Calculations on a (001) slab of zirconium fluoride (ZrF₄) (P2₁/c, no. 14) (7.7 Å slab) with DFT (r2SCAN) yield a surface energy σ of 0.66 J m-2.
Calculations on the V_Bi⁰ defect in Ti₄SnBiN₂ (P6̄m2, no. 187) (32-site supercell, all Δμ = 0 relative to the elemental phases) with DFT (LDA) (remark: doubtful: it includes the strain energy of another functional's geometry) yield a defect formation enthalpy ΔHf of 1.11 eV.
Calculations on Hf4NiSn (P4/mcc) with DFT (PBEsol) yield a ΔEf of -0.32 eV atom⁻¹.
Calculations on a sheet of Sn3S4Se2 (R3) (1 layer) with HISS yield an electron effective mass of 0.33 mₑ.
Calculations on Hf₄TiC₂N₃ (Immm, no. 71) with r2SCAN+SOC yield an electronic density of states near the Fermi level (within about 0.2 eV) of 0.310 states/eV per atom.
Calculations on the Si_Al defect (site 1 of 3) in La₂PdCu₃Al₄ (P4̄m2, no. 115) (1 out of 16) with hybrid DFT (HSE06) yield an electronic density of states near the Fermi level (within about 0.4 eV) of 0.524 states/eV per atom.
With r2SCAN+rVV10, we obtain for the Ti_V defect in Rb₂CuVS₄ (Fddd, no. 70) (1 out of 4) a total spin magnetic moment of the cell of 0.983 μ_B and a highest spin moment of any atom of 0.152 μ_B.
Calculations on Ag₆BiPSe₈ (F4̄3m, no. 216) with DFT (r2SCAN) yield a ΔEf of -0.07 eV atom⁻¹.